Calculated properties

Calculations on the reaction Ti(C6H6)2* → Ti(cyclo[CCHCHCHCHCH])(C6H6)* + H* on Si-terminated C54-TiSi2(111) precovered with 15.4 Si per nm² (1.82 nm² cell) with optB88-vdW//rev-vdW-DF2 (remark: the same calculation in rev-vdW-DF2 missed its lab check on clean surfaces' barriers; the surface itself rearranges; the layer rearranges into a lower form than its reference; the barrier may be too high, as the path starts above the reactants' lowest state; the layer is metastable; the barrier may be too low, as DFT didn't follow the whole path) yield an Ea of the reverse step, with the products adsorbed apart as the reference of 2.54 eV.

Calculations on the elementary step SiCl₂* → SiCl* + Cl* on Si-covered Mo(110) with 14.3 preadsorbed Si atoms per nm² (1.12 nm² cell) with r2SCAN+rVV10//rev-vdW-DF2 (remark: the same calculation in rev-vdW-DF2 missed its lab check on clean surfaces' barriers) yield an Ea of the reverse step, with the products adsorbed apart as the reference of 1.00 eV, an Ea,app (from the gas-phase reactant) of -1.56 eV and a change in transition-state energy from the clean surface, with both energies relative to the gas of 1.89 eV.